Calculated properties

When a 2D form of GeP (both in-plane lattice constants changed by +1.5%) is calculated with r2SCAN+D3(BJ), the valence band maximum below the vacuum level is 5.91 eV.

When MgY4Ni in #216 is calculated with DFT (PBE), the magnetic moment is 0.00 μ_B/atom.

When PtNi3Al4 in #123 (uniaxial strain ∥ [110]: -1.5%) is calculated with DFT (PBEsol), the cell parameter a is 2.865 angstrom, the c-axis length is 12.01 angstrom, the density is 8.069 g/cm3, the average nearest-neighbor distance ⟨d_NN⟩ is 2.494 angstrom, the shortest Al nearest-neighbour distance is 2.471 angstrom and the d_max from Al to its first coordination shell is 2.865 angstrom.

When KYZr2O6 in P4/mmm is calculated with DFT (PBE), the hole effective mass m_h* harmonically averaged over directions is 1.637 m₀.

When a 2D form of BiInSe3 is calculated with DFT (LDA) (remark: doubtful), the electron affinity (EA) is 4.75 eV.

When Lu2Ge2O5 in P-3m1 (at 4 GPa) is calculated with DFT (PBEsol), the m_e* is 0.32 m₀.

When BaInCoO4 in P212121 is calculated with PBE+U, the highest spin magnetic moment among all atomic sites is 2.980 μ_B.

We ran MS2 on LiPdGa2 in #225 (at 15 gigapascals) and found that its average DOS within approximately ±0.2 eV of the Fermi level is 0.216 states/eV per atom and its mean Fermi speed is 10.79 10⁵ m/s.

When Mo2PtAg in Pmm2 (-1% uniaxial strain along [001]) is calculated with DFT (PBE), the average DOS within approximately ±0.2 eV of the Fermi level is 0.636 states/eV per atom, the mean Fermi speed is 3.608 10⁵ m/s, the energy relative to the unstrained structure is 1.457 meV/atom and the axial stress under uniaxial loading (tensile positive) is -2.936 GPa.

We ran DFT (PBE) on Zn2InAl3O8 in #8 and found that its shortest Al nearest-neighbour distance is 1.827 angstrom and its d_max from Al to its first coordination shell is 2.042 angstrom.

When Sn3S2Se in #12 (uniaxial strain ∥ [001]: +2%) is calculated with HSE06@PBE, the computed VBM–CBM gap is 0.61 eV.

We ran DFT (PBE) on theta-Fe3C (uniaxial strain ∥ [001]: -2%) and found that its magnetic moment is 1.39 μ_B/atom. When unstrained Fe3C (cementite, Pnma) is measured, the saturation moment per atom is 1.2 μB (291 K, average per Fe atom at 18 C).

We ran HSE06@PBE on a 2D form of GeSb2Te4 (+2% uniaxial strain along the shortest lattice vector, other dimensions fixed) and found that its electron affinity (EA) is 4.15 eV.

When Ba2ZrSnO6 in #123 is calculated with DFT (PBE) (remark: without LO-TO splitting), the top zone-centre optical mode is 680 cm⁻¹.

When a 2D form of WSeS (uniaxial strain of +1.5% parallel to the shortest primitive vector) is calculated with HSE06@PBE (remark: doubtful), the electron affinity (EA) is 3.34 eV.

When Pb4S2SeTe in #25 (at 4 gigapascals) is calculated with PBE0@PBE (remark: doubtful: the k-points may have missed a band edge, or a crossing of bands), the computed VBM–CBM gap is 0.91 eV.

We ran DFT (PBEsol) on Ba2TiVO6 in P4/mmm (+2% uniaxial strain along [001]) and found that its average volume per atom is 12.3 Å³ per atom.

When ScTaO4 in #15 is calculated with MACE-MPA-0 (machine-learned potential), the average volume per atom is 11.4 Å³ per atom.

When SnPbO3 in Amm2 (-1.2% biaxial strain in the (001) plane) is calculated with DFT (PBEsol), the hole effective mass m_h* harmonically averaged over directions is 0.869 m₀, the energy relative to the unstrained structure is 3.767 meV/atom and the average in-plane stress (tensile positive) is -3.445 GPa.

When InGa2P2As in #156 is calculated with DFT (PBEsol), the m_e* is 0.06 m₀.

We ran BLYP on rock-salt NbC in #225 and found that its average DOS within approximately ±0.2 eV of the Fermi level is 0.399 states/eV per atom, its mean Fermi speed is 7.530 10⁵ m/s, its direction-averaged ω_p is 7.136 eV and its directionally averaged resistivity–mean free path product is 7.383 10⁻¹⁶ Ω m².

When GeSi3O8 in #71 is calculated with DFT (PBEsol), the hole effective mass m_h* harmonically averaged over directions is 1.269 m₀.

When Nb4As3P in C2 (+1.6% biaxial strain in the (010) plane) is calculated with DFT (PBEsol), the energy relative to the unstrained structure is 8.958 meV/atom and the average in-plane stress (tensile positive) is 5.420 GPa.

We ran DFT (LDA) on a 2D form of InGaSeTe (both in-plane lattice constants changed by +1.2%) and found that its computed VBM–CBM gap is 0.40 eV.